Q: What does DFT-HSE06 give for AgCd2AlSe4 [I-4] (at 2 GPa)?
A: The calculated minimum direct energy gap is 1.823 eV.

Q: What does r²SCAN+D3(BJ)-ATM give for tetragonal Zr₃GeO₈ [I4̄2m, no. 121] (biaxial ε∥ = -1%, (110) plane)?
A: The direction-averaged optical dielectric constant is 4.785 and the orientationally averaged refractive index in the long-wavelength limit is 2.188.

Task: estimate the DFT-PBEsol result for tetragonal LiBO₂ [I4̄2d, no. 122].
Answer: formation enthalpy -2.48 eV per atom
Measurements on LiBO2 (P21/c) find a formation enthalpy of -1032.2 kJ/mol (298.15 K).

Q: What does DFT-HSE06 give for tetragonal intermetallic RhCuGa₂ [I4̄m2, no. 119] (fixed CoCuGa₂ cell)?
A: The minimum optical phonon frequency ω_min at the Γ point (imaginary modes negative) is 113.3 cm⁻¹.

Task: estimate the DFT-HSE06 result for Cu3As [Pm-3m].
Answer: calculated minimum direct energy gap 1.717 eV

Q: What does DFT-PBEsol give for orthorhombic barium beryllium silicide (BaBeSi) [Pnma, no. 62]?
A: The volume is 24.5 Å³ per atom.

Q: What does DFT-PBEsol give for Sc6AlN7 [Immm] (+0.8% biaxial strain in the (001) plane)?
A: The strain-induced change in total energy is 2.114 meV atom⁻¹ and the mean in-plane stress σ∥ (positive = tensile) is 3.882 GPa.

Task: estimate the DFT-r2SCAN result for tetragonal AlB₂As₃ [I4̄m2, no. 119] (10 GPa).
Answer: minimum optical phonon frequency ω_min at the Γ point (imaginary modes negative) 102.2 cm⁻¹

Q: What does GFN1-xTB (tight binding) give for rhombohedral GeC [R3̄m, no. 166]?
A: The volume is 12.9 Å³ per atom.

Q: What does DFT-PBEsol give for tetragonal ordered Hf₀.₂₅Ti₀.₂₅Zr₁.₅Pd [I4mm, no. 107]?
A: The formation enthalpy is -0.48 eV per atom.

Q: What does mBEEF give for trigonal Mg₂PbSrO₂S₂ [P3m1, no. 156] (remark: doubtful: it includes the strain energy of another functional's geometry)?
A: The formation enthalpy is -1.96 eV per atom.

Task: estimate the DFT-PBEsol result for PtN2 [Pa-3] (+1.5% uniaxial strain along [001], other dimensions held).
Answer: minimum optical phonon frequency ω_min at the Γ point (imaginary modes negative) 175.5 cm⁻¹, direction-averaged optical dielectric constant 19.31 and orientationally averaged refractive index in the long-wavelength limit 4.395

Q: What does DFT-PBEsol give for tetragonal ordered Ba₀.₂₅Ca₀.₇₅Se [P4/mmm, no. 123] (2 GPa)?
A: The minimum optical phonon frequency ω_min at the Γ point (imaginary modes negative) is 44.74 cm⁻¹, the direction-averaged optical dielectric constant is 5.904, the orientationally averaged refractive index in the long-wavelength limit is 2.430 and the Δn (ne − no) is 0.003.

Task: estimate the HSE12+SOC result for rhombohedral intermetallic LaNiZnGa [R3m, no. 160].
Answer: volume 19.9 Å³ per atom

Task: estimate the TASK result for orthorhombic CdLi₂SiS₂Te₂ [Fmm2, no. 42] (remark: doubtful).
Answer: mh* (harmonic average over directions) 0.675 m_0

Task: estimate the PET-OMAD-S (machine-learned potential) result for tetragonal ordered AlAs₀.₂Sb₀.₈ [I4̄m2, no. 119].
Answer: shear modulus (VRH average) 29.60 GPa, Hill Young's modulus EH 75.12 GPa, elastic stiffness c11 99.51 GPa, elastic stiffness c12 22.67 GPa, elastic stiffness c13 41.08 GPa and elastic stiffness c33 78.89 GPa